First-principles data

## orthorhombic AlBN2 (Pmc21), Si_{B}, 1 in 16
PBE+D4 results
total spin moment per cell: 0.999 μB
maximum atom-resolved spin moment: 0.076 μB

## triclinic Hf3ZrS7Se (P1), vanadium dopant on a Hf site (site 2 of 3), 1 in 6
PBE+D3(BJ) results
remark: doubtful
total spin moment per cell: 1 μB
maximum atom-resolved spin moment: 1.054 μB

## HfZrSi2O8 (I-4m2), neutral Si vacancy (site 1 of 2), 36-atom cell
DFT (PBEsol) results
total spin moment per cell: 4.001 μB
maximum atom-resolved spin moment: 0.701 μB

## trigonal WMoSe4 (P-3m1), Sb_{Se} (site 2 of 4), 1 in 24
DFT-LDA results
remark: doubtful
total spin moment per cell: 0.000 μB
maximum atom-resolved spin moment: 0.000 μB